When I trapped at a vacancy of Al in Ni3Al (space group Pm-3m) is calculated with r2SCAN+rVV10 on rescaled r2SCAN geometries (remark: not checked against measurements; run without spin, though r2SCAN would give the crystal moments; the lowest interstitial has a host atom off its site, which may take a high barrier to reach; in the undisturbed crystal it would dissolve less, bind to vacancies much more strongly and perhaps move faster; the small cell strains the interstitial, raising its energy), the log10 of the vacancies per host atom needed to trap half of the I (100 °C) is -89.6, the log10 of the vacancies per host atom needed to trap half of the I (400 °C) is -49.1 and the log10 of the vacancies per host atom needed to trap half of the I (800 °C) is -30.3.